Computed values

Mg2Sn2GeO8 [C2/m], (100) surface, 5.0 Å film by DFT-r2SCAN -> electron affinity (EA) 3.8 eV
(101̄0)-oriented Y₂FeCo₃ surface [P6₃/mmc], 4.4 Å slab by LDA+SOC -> workfunction 3.1 eV
(101̄0)-oriented Sc₂S surface [P6₃/mmc], 11.9 Å slab by DFT-HSE06 (remark: doubtful: it includes the strain energy of another functional's geometry) -> specific surface energy 1.3 J m⁻²
(100)-oriented La₄Pd₂Ag₅ surface [P2/m], 22.1 Å slab by r2SCAN+SOC -> electronic DOS in a window of about ±0.2 eV centered on the Fermi energy 0.703 states/eV per atom
(110)-oriented Li₂CaGe surface [Fm3̄m], 9.3 Å slab by MACE-MPA-0 (machine-learned potential) -> specific surface energy 0.7 J m⁻²
MgBi₂F₁₂ [P1̄], chlorine replacing fluorine (Cl_{F}) (site 4 of 6), sublattice concentration 1/24 by evGW@r2SCAN -> calculated energy gap between occupied and unoccupied states 6.178 eV
(010)-oriented Pd₂Sn surface [Pnma], 4.3 Å slab by DFT-PBEsol -> specific surface energy 1.3 J m⁻²
ordered Ta₀.₅Nb₀.₅W₂ [P3̄m1] by DFT (LDA) -> electronic DOS in a window of about ±0.2 eV centered on the Fermi energy 0.432 states/eV per atom
La₆PdPt₃Ge₄ [C2] by PET-MAD-S 1.6 (machine-learned potential) -> E_f -1.1 eV per atom
Zr₄InSiC₂ [P6̄m2], neutral zirconium-site vacancy (V_{Zr}) (site 2 of 2), 32-atom host supercell by DFT-r2SCAN -> electronic DOS in a window of about ±0.4 eV centered on the Fermi energy 0.400 states/eV per atom
RuCu2O5 [C2/m], neutral Cu-on-Ru antisite, 32-atom cell, from the pure elements by DFT-HSE06 (remark: doubtful: it includes the strain energy of another functional's geometry) -> E_form 4.4 eV
Ti3TaIn2 [P4/mmm], (110) surface, 4.6 Å film by WC -> workfunction 4.2 eV